Compound, Space group, Case, Functional, Remark, Result
Sn at the Σ5 (210)[001] symmetric tilt grain boundary in fcc Ir, -, one solute atom per 0.83 nm², RPBE, only its sign in r2SCAN was checked against measurements; the fracture surfaces are metastable, "Rice-Wang change in cleavage work per impurity atom (negative when embrittling), impurity at its minimum-energy site on either cleaved surface -2.00 eV"
4H-SiC, P6₃mc, "(B_{C} + Fᵢ) complex, 4H polytype, charge +1, spin 1/2, on the quasi-cubic site of C, about Cs symmetry, nucleus: Si with 3 C at 1.87 to 1.90 Å and 1 B at 1.92 Å, 1.92 Å from the atom with the most spin, mean of 2 alike", r²SCAN on HSE06 geometries, -, Voronoi spin population of the atom 0.014 electrons
electron-induced dipolar dissociation of gaseous C₂HF into CF⁺ and CH⁻, -, parent molecule: fluoroacetylene, r²SCAN-D4//ωB97X-D3(BJ), not checked against measurements, 0 K thermochemical threshold energy 15.50 eV
"o-HfO₂ (Pca2₁, polar)", -, "(111) layer strained biaxially by +2%, no domain walls, long axis as 1 and polarization direction as 3, fluorite taken as the nonpolar reference", DFT (PBEsol), not checked against measurements, "effective thin-film piezoelectric coefficient d33,f (substrate-clamped, along the surface normal) -0.92 pm/V"
amorphous In-Zn oxide (In:Zn = 1:3), -, "O atom (bonded to 2 In and 2 Zn; 2.71 Å from the defect) at interstitial H (charge -1; as H on metal; nearest metals In at 2.0 Å, In at 2.1 Å, Zn at 2.4 Å, Zn at 2.6 Å and Zn at 2.7 Å)", LAK on r²SCAN geometries, such values missed their lab check; a learned potential made the glass; usually not the lowest form at this charge, ¹⁷O quadrupole coupling constant (C_Q) -1.26 MHz
zinc blende InAs, -, "Cuᵢ center, best-case growth conditions for incorporation, μ_Cu = 0 eV with the elemental standard state as zero", r²SCAN+rVV10 with HSE06 band edges + a hydrogenic model with r²SCAN's band mass, a lower state may be missing; not checked against measurements, "E_f(q = 0, EF = E_VBM) 1.05 eV"
Si(001)-2×1 surface without adsorbates, -, "band of the bend of SiH bonded to Ge and two Si (2 modes per cell) at the reacting site after the step Si2H6(g) → Si2H5* + H* (at the two atoms of one dimer (bare Si and bare Ge)), cell area 2.4 nm²", DFT (PBEsol), "not checked against measurements; the product may have lower forms; rough, from few k-points", total in-plane IR intensity per cell (both components added) 590 km/mol
"aqueous cleavage of the Si-O bond of Si(OH)-O at a corner of the prism Si6O9, on the edge between its two triangles, whose other corners bear H (a cluster model of SiO2) by water (helped by H3PO4)", -, "3 extra explicit H2O, [etchant] = 1 M, associative pathway", r²SCAN-D4/SMD//B3LYP-D4, this method missed its lab check, "ΔGRC relative to isolated reactants (T = 25 °C) 13.5 kJ/mol; relative Gibbs energy of TS1 (Si-O formation, 25 °C, separated reactants taken as zero) 57.7 kJ/mol; Gibbs free energy at 25 °C of adduct intermediate Int1 referenced to the infinitely separated reactants 44.1 kJ/mol; Gibbs free energy change from the isolated reactants to the second transition state (involving 2 H transfers) at 25 °C 58.2 kJ/mol; ΔG of the second intermediate vs. separated reactants (adduct, 25 °C) 61.2 kJ/mol; Gibbs free energy at 25 °C of the 3rd activated complex (Si-O bond scission plus 3 hydrogen transfers) minus that of the isolated reactants 85.8 kJ/mol"
gas-phase reaction GeMe3(OiPr) → GeMe3(OH) + propene, -, -, transition-state theory on PBE0-D3(BJ), not checked against measurements, log10 of the HPL rate constant k∞ in s⁻¹ at 200 °C -14.5; log10 of the HPL rate constant k∞ in s⁻¹ at 300 °C -9.5; log10 of the HPL rate constant k∞ in s⁻¹ at 400 °C -6.0
BaPdSi, P2₁3, r2SCAN-optimized geometry, LAK + Boltzmann transport with a constant mean free path, the same calculation in r2SCAN missed its lab check, "ordinary Hall effect (OHE) coefficient at 295 K (weak field, negative for electrons) 15.1 ×10⁻¹⁰ m³/C"
a 3-atom Ir cluster on α-cristobalite SiO2(101) with 2.4 OSiMe3 and 2.4 OH per nm², -, lowest heaped or upright form, r²SCAN+rVV10, may include a change of the surface itself; an atom lies within the surface, "d_min(Ir-Ir) in the cluster 2.36 Å; d_min(H_surf) 2.03 Å; Σq_Bader over the cluster atoms 0.00 e; ms of the cluster (Hirshfeld, net) 2.9 μB; adhesion energy of the cluster to the support, without cluster relaxation energy (positive = attractive) 2.65 eV"
"reaction SiCl₃N(CH₃)₂(a) → SiCl₂N(CH₃)₂(a) + Cl(a) on PtSi(011), Si termination, b < a < c axis convention", -, -, RPBE//rev-vdW-DF2, -, TS energy vs. gas-phase reactant 1.12 eV
gaseous MoCp2Cl⁺, -, "singlet, cation of: chlorobis(cyclopentadienyl)molybdenum", ωB97M-V//ωB97X-D3(BJ), a ground state's spin is unsure, electronic energy difference (triplet minus singlet) 0.06 eV
Cu, Fm3̄m, "pair of S atoms, each substituting for Cu,, 108-atom host supercell", DFT (r2SCAN), "this method missed its lab check on indium's pairs in Cu and Ag; the two sharing one site, which wasn't tried, may be lower; the interaction reaches far, so further shells and periodic images may matter", binding energy Eb in the most energetically favorable arrangement identified (positive values indicate attraction) 0.376 eV
O vacancy near the interface of SiO₂ on Si₀.₅Ge₀.₅(001) at the in-plane lattice constant of Si, -, "0.7 Å inside amorphous SiO₂ from interface 2, site coordinated by 2 Si, Fermi level at the valence band maximum of Si₀.₅Ge₀.₅, relative to O₂ molecules", DFT (r2SCAN), one site in one model; includes a wider rearrangement of the stack; the carrier is trapped on other atoms nearby; not checked against measurements, formation energy of the -1 charge state 7.56 eV
Ta-doped 180° (100) domain wall (Ta on the Hf site) in the polar orthorhombic Pca2_1 phase of HfO₂, -, "same tetragonal distortion in both domains, no polar-layer offset, q = +1, defect at nonpolar parent coordinates (0, 0, 0), 51 Å² of DW per defect, DW motion without O leaving its cation tetrahedron", r²SCAN+rVV10, not checked against measurements; depends on the cell's width, total barrier to moving the same area of domain wall with no defect present 0.308 eV
gaseous CH2FO, -, name: fluoromethoxy radical, ωB97M-V//ωB97X-D3(BJ), -, proportion of O 2p character in the extra electron's orbital in the optimised anion structure 75 %; proportion of H 1s character in the extra electron's orbital in the optimised anion structure 20 %; root-mean-square radius of the excess electron's orbital at the optimized anion geometry 1.3 Å
CH₃ on Si-terminated Mo₅Si₃(110), -, -, detailed balance with unit sticking on optB88-vdW//rev-vdW-DF2, the same calculation in rev-vdW-DF2 missed its lab check on binding energies, log10 of the rate constant for desorption in s⁻¹ at 200 °C -6.6; log10 of the rate constant for desorption in s⁻¹ at 300 °C -2.6; log10 of the rate constant for desorption in s⁻¹ at 400 °C 0.3
the aqueous reaction H3PO4 + In(OH)2(NH2)(H2O) → NH3 + P(O)(OH)2(OIn(OH)2(H2O)), -, "undissociated molecules at 1 mol/L in pure water, no explicit solvent", PBE0-D3(BJ)/SMD//B3LYP-D4, checked against only a few measurements, Gibbs free energy of reaction at 25 °C -9.2 kJ/mol
SiGe (space group F-43m) doped with B to 1.5×10²¹ cm⁻³ (6.25% substitution of Ge), -, "atomically ordered alloy, neutral dopants on a regular lattice, r2SCAN cell of the dopant-free crystal, SOC off", TASK on r²SCAN geometries, not checked against measurements, Fermi energy below the valence band edge for jellium doping of the pure host to the same hole density 0.499 eV
the reaction AlI* + H* → Al* + HI* on Al/Ni-terminated NiAl(110), -, -, harmonic transition-state theory on rev-vdW-DF2, "this method missed its lab check on barriers; only an estimate, as no saddle converged", "log10 of the forward rate constant in s⁻¹ at 200 °C, per site at unit coverages -9.2; log10 of the forward rate constant in s⁻¹ at 300 °C, per site at unit coverages -5.2; log10 of the forward rate constant in s⁻¹ at 400 °C, per site at unit coverages -2.3; common logarithm of the rate constant of the back reaction in s⁻¹ per site, at 300 °C and unit coverages 10.9"
"Pca2₁ ZrO₂ with 6.25% Lu on cation sites, compensated by vacancies on 1.56% of O sites", -, "(001) growth plane, 0% biaxial strain, disorder represented by a single quasi-random Zr₃₀Lu₂O₆₃ supercell", r²SCAN+rVV10, -, "mean Lu charge state from Bader partitioning, positive for electron loss 2.21 e; mean Zr charge state from Bader partitioning, positive for electron loss 2.69 e; mean O charge state from Bader partitioning, positive for electron loss -1.35 e"
CH₂CHCH(CH₂)O(a) → CH₂CH(O)CHCH(a) + H(a) on the Mo(110) facet, -, -, optB88-vdW//rev-vdW-DF2, the same calculation in rev-vdW-DF2 missed its lab check, Ea from the adsorbed reactant 0.48 eV
inward H diffusion at Rh(100), -, "H areal density 1.7 nm⁻², initial state: most stable surface site, final state: most stable subsurface site no deeper than 2.15 Å", rev-vdW-DF2, -, "Ea (overall, without ZPE) 1.19 eV; ZPE correction to Ea 0.02 eV; frequency prefactor evaluated at 300 °C 5.8e+12 s⁻¹"
gaseous RuO2Br, -, name: bromodioxoruthenium, CCSD(T)//ωB97X-D3(BJ), not checked against measurements; a ground state's spin is unsure, AIE 10.24 eV
the reaction Al(N(CH3)2)2(acac)* → Al(N(CH3)2)2* + acac* on Al-terminated RuAl(100), -, acac: acetylacetonate, r²SCAN+rVV10//rev-vdW-DF2, this method puts whole depositions too far uphill, ΔrE for separately adsorbed species 1.21 eV
3-atom Ru cluster on clean beta-phase Mo₂N(001), -, "lowest-energy structure found, unreacted with the surface", DFT (PBEsol), the same calculation in r2SCAN+rVV10 missed its lab check; rests on an intact structure that is metastable against reacting with the surface, energy gain per atom on clustering of isolated adatoms (positive if clustering is favorable) 0.24 eV; E_detach (one atom to an isolated adatom) 0.71 eV; formation energy per atom with respect to bulk metal 1.46 eV; energy released per atom on forming the adsorbed cluster from free gas-phase atoms (positive if exothermic) 6.31 eV
Ca-doped BaTiO₃ perovskite (1 Ca replacing Ba per 8 f.u.), -, "R3m, cell relaxed at zero pressure, pseudocubic frame with a ≤ b ≤ c", PBEsol on r²SCAN+rVV10 geometries, this method missed its lab check; functionals give different space groups, high-frequency dielectric constant along a 5.97; bb component of the electronic dielectric tensor 5.97; optical dielectric constant along the c axis 5.97
WCl₅* + AlH₃Cl* → WHCl₅* + AlH₂Cl* on W(110), -, -, rev-vdW-DF2, "this method missed its lab check; the barrier may be far too high, as the path may not begin at the reactant's lowest pose; only an estimate, as no saddle converged", ΔE‡ from the separately adsorbed reactants 1.74 eV
dissociation of an isolated ScI₂ molecule into ScI and I⁻ upon capture of a free electron, -, -, r²SCAN-D4//ωB97X-D3(BJ), not checked against measurements; a ground state's spin is unsure, 0 K thermochemical threshold energy 0.52 eV
the aqueous cleavage of the Si-C bond of Si(OH)3-CH2SiH3 (a cluster model of SiC or SiCO) by HF2⁻, -, "1 further explicit water, etchant at 1 mol/L, associative path", B3LYP-D4/C-PCM, "this method missed its lab check; B3LYP-D4 and ωB97M-V disagree, so the saddle may be misplaced; with so few waters the separated reactants lie too high, so the etchant seems too reactive", Gibbs free energy increase at 25 °C between the two points that define the ωB97M-V barrier 165.5 kJ/mol
"amorphous multicomponent oxide with In, Ga and Zn cations in a mole ratio of 2:1:1", -, "O atom (bonded to 3 In and 1 Zn; 3.96 Å from the defect) at interstitial H (charge +1; as a hydroxyl; nearest metals Zn at 2.3 Å, Zn at 2.3 Å, In at 2.6 Å, Ga at 2.8 Å and In at 3.0 Å)", DFT (r2SCAN), "not checked against measurements; a learned potential made the glass; without the cell's charged background, about 0.2 eV higher per unit of positive charge; with the core hole its sign may differ", "ΔEB(O 1s, initial state) with respect to the pristine-film O average 0.17 eV; change in the atom's initial-state O 1s binding energy on introducing the defect 0.15 eV"